First-principles data

Compound  Space group  System  Functional  Remark  Result  experimental value
LiPd₂Ga  #123  -  r2SCAN meta-GGA  -  volume 13.6 Å³/atom  -
Cs₃BiTe₃(010)  #62  -  r2SCAN+rVV10  -  surface energy 0.22 J/m2  -
W₁₃Mo₁₂Se₂₄S₂₆  #174  gap: HSE06, wavelength: 589, thickness: 500  r2SCAN with independent particles and HSE06's gap  -  spread of the onset of absorption between polarisations 0.52 eV; absorption coefficient at 589 nm 0.40 per μm; limiting solar efficiency of a film 500 nm thick 13.6 %; electronic permittivity by independent particles 11.70  -
InS  #186  -  r2SCAN+rVV10 with independent particles and HSE06's gap, at long wavelengths  -  long-wave birefringence by independent particles 0.156; long-wave refractive index by independent particles 2.57  -
Ni₂InP(012)  #59  no spin  GGA-PBEsol  -  surface energy 1.21 J/m2  -
LiFe₂GaRh₂O₈(100)  #19  -  r2SCAN+U  -  surface energy 1.63 J/m2  -
Zn3P2O8  P21/c  temperature: 300  Boltzmann equation in PET-MAD, on a structure that the potential relaxed and DFT didn't  -  mean lattice thermal conductivity at 300 K by the Boltzmann equation in a learned potential 2.20 W/(m K); lattice thermal conductivity in its best direction at 300 K by the Boltzmann equation in a learned potential 2.47 W/(m K); lattice thermal conductivity in its worst direction at 300 K by the Boltzmann equation in a learned potential 1.93 W/(m K); ratio of the best direction's lattice thermal conductivity to the worst's at 300 K by the Boltzmann equation in a learned potential 1.28; mean lattice thermal conductivity with one isotope of each element at 300 K by the Boltzmann equation in a learned potential 2.21 W/(m K); mean width of the phonons, as a share of their frequency, at 300 K by the Boltzmann equation in a learned potential 3.97 %  -
Cs₂RbInBiAs  #46  temperature: 300  r2SCAN+rVV10  -  lattice thermal conductivity along c at 300 K by the Boltzmann equation in r2SCAN 0.32 W/(m K)  -
CoRh₂O₄  #11  -  r2SCAN+U  -  shear modulus 61 GPa; Young's modulus 165 GPa  -
Li₃Ti₂O₅  #12  -  r2SCAN+U  -  density 3.73 g/cm³; energy above competing phases 21 meV/atom  -
FeCoNi₆  #225  -  r2SCAN meta-GGA  -  volume 10.8 Å³/atom  -
Tb₃Pd₄As₄  #71  -  r2SCAN meta-GGA  -  resistivity at 300 K 81.5 μΩ cm  -
RuBO₃  #167  temperature: 300  HSE06 hybrid DFT  without scattering by spins  lattice thermal conductivity in its best direction at 300 K by the Boltzmann equation in HSE06 56.37 W/(m K); mean lattice thermal conductivity with one isotope of each element at 300 K by the Boltzmann equation in HSE06 57.82 W/(m K); lattice thermal conductivity along a at 300 K by the Boltzmann equation in HSE06 56.37 W/(m K); lattice thermal conductivity along b at 300 K by the Boltzmann equation in HSE06 56.37 W/(m K); lattice thermal conductivity along c at 300 K by the Boltzmann equation in HSE06 50.56 W/(m K)  -
FeBeGe  I4mm  -  r2SCAN meta-GGA  -  density 7.25 g/cm³; energy above competing phases 205 meV/atom; cohesive energy 4.04 eV/atom  -
SiPF7  P1  -  r2SCAN+rVV10  -  energy above competing phases 17 meV/atom  -
LiYS₂  #166  -  Meep, on r2SCAN with the gap of HSE06  -  wire-grid extinction ratio at 248 nm 28.9 dB; wire-grid transmittance at 248 nm 46 %  -
Y₂PaCo₂  #15  -  GGA-PBEsol  -  magnetic moment 0.00 μB/atom  -
Ni₅Al₆O₁₄  #51  temperature: 300  Boltzmann equation in r2SCAN  -  mean width of the phonons, as a share of their frequency, at 300 K by the Boltzmann equation in r2SCAN 0.98 %; share of the lattice thermal conductivity that is tunnelling between modes at 300 K by the Boltzmann equation in r2SCAN 4.89 %  -
HfTe  #164  -  r2SCAN, intrinsic part, bands filled at 300 K  -  spin Hall conductivity in r2SCAN -183 ħ/e S/cm; spin Hall conductivity in r2SCAN with the spin along its own flow 164 ħ/e S/cm  -
LuSbS₃  #62  -  HSE06 hybrid DFT  -  calculated band gap 1.84 eV  -
Al₄SnSb₂Se  #121  -  r2SCAN meta-GGA  -  shear modulus 30 GPa; Young's modulus 77 GPa  -
Nb₆V₃O₁₁  #12  -  r2SCAN+U  -  bulk modulus 178 GPa  -
RuO₄  #15  -  optB86b-vdW  -  formation energy -0.76 eV/atom  formation enthalpy = -240 kJ/mol, or -0.497 eV/atom (monoclinic, 298 K)
SrHf₃C₂N₂  #166  -  Meep, on r2SCAN  -  wire grid's extinction ratio at 193 nm 37.0 dB; wire grid's transmittance at 193 nm 25 %  -
Sr2Al2TiGeO6(BO3)2  P-3  -  HSE06 hybrid DFT  -  calculated least direct gap 4.44 eV  -
W₂OsIr  #25  -  r2SCAN meta-GGA  -  formation energy -0.09 eV/atom  -
SbSiTe₃  #148  -  r2SCAN+D4  -  shear modulus 13 GPa; Young's modulus 33 GPa  -
Ba₃Hf₃Si₂O₁₃  #189  -  HSE06 hybrid DFT  -  calculated band gap 5.99 eV  -
Ba₂AuO₃  #12  -  r2SCAN meta-GGA  -  calculated Kane energy of the transition across the least direct gap 3.23 eV  -
GaSiCN  P3m1  -  r2SCAN meta-GGA  -  density 4.78 g/cm³; energy above competing phases 85 meV/atom; cohesive energy 5.49 eV/atom  -
MgCd₂Sb₆(112)  #98  -  r2SCAN+rVV10  -  surface energy 0.57 J/m2  -
NiMn(CO₃)₂  #148  -  r2SCAN+U  -  bulk modulus 126 GPa  -